{"compound": "O2Si", "system": "(0001) film, t ≈ 9 Å, outermost O atoms replaced with S", "method": "DFT (LDA)", "ionization energy [eV]": 7.15}
{"compound": "GaHg2Pb2Pt", "space_group": "R-3m", "system": "zinc incorporated on the gallium sublattice (Zn(Ga)), 1 out of 4", "method": "DFT-r2SCAN", "density of states within about 0.4 eV of the Fermi level [states/eV per atom]": 0.352}
{"compound": "Sn2Ge3SiN8", "space_group": "C2", "method": "DFT-PBE", "calculated widest gap near the Fermi level [eV]": 1.083, "calculated gap between filled and empty levels [eV]": 1.083}
{"compound": "N2OSiTi", "space_group": "Cc", "method": "DFT-PBEsol", "volume [Å³/atom]": 14.1}
{"compound": "Cu5Ni", "space_group": "C2/m", "system": "(010)-oriented surface, film thickness 15.1 Å", "method": "DFT (LDA)", "work function [eV]": 4.80}
{"compound": "β-N4Si3", "space_group": "P63/m", "system": "(0001)-oriented surface, film thickness 4.4 Å", "method": "DFT-PBE", "electron affinity [eV]": 4.62, "experimental value": "N4Si3 (amorphous): electron affinity = 2.1 eV"}
{"compound": "MgZn4S3O2", "space_group": "Imm2", "method": "DFT-r2SCAN", "mean distance from S to its 4 nearest neighbours [Å]": 2.328}
{"compound": "CaFe2Mg9", "space_group": "P6/mmm", "method": "MACE-MPA-0 (machine-learned potential)", "volume [Å³/atom]": 21.5}
{"compound": "AgCo", "space_group": "P63/mmc", "system": "(10-10)-oriented surface, film thickness 4.6 Å", "method": "DFT-PBEsol", "net moment [μB/atom]": 0.85}
{"compound": "pyrite-type RuS2", "space_group": "Pa-3", "system": "(001) surface, 5.6 Å film", "method": "DFT-HSE06", "calculated smallest direct gap [eV]": 2.129, "experimental value": "bulk RuS2 (Pa-3): smallest direct gap = 1.85 eV"}
{"compound": "MoSi6W2", "space_group": "C2/m", "method": "DFT-PBE", "remark": "without LO-TO splitting", "top optical phonon [cm-1]": 433}
{"compound": "Ba2HfO6Zr", "space_group": "P4/mmm", "method": "DFT-PBE", "bulk modulus [GPa]": 154}
{"compound": "O3PbS", "space_group": "P21/m", "method": "DFT (LDA)", "remark": "doubtful: it includes the strain energy of another functional's geometry", "energy of formation [eV/atom]": -1.66, "experimental value": "O3PbS (phase not stated): formation enthalpy = -669.9 kJ/mol (298 K)"}
{"compound": "AlInN2", "space_group": "P3m1", "system": "(11-20)-oriented surface, film thickness 6.6 Å", "method": "DFT-PBEsol", "mean distance to the nearest neighbour [Å]": 1.903, "distance between the film's outermost nuclei [Å]": 5.318, "shortest distance between two atoms [Å]": 1.810}
{"compound": "Al3InN6Sc2", "space_group": "C2/m", "method": "PET-MAD-S 1.6 (machine-learned potential)", "volume [Å³/atom]": 10.2}
{"compound": "O4PtRh", "space_group": "Cmmm", "system": "neutral missing oxygen atom (v(O)) (next to 2 Pt and 1 Rh), 24 atoms per supercell, pure elements as reference", "method": "DFT-PBEsol", "defect formation energy [eV]": 2.65}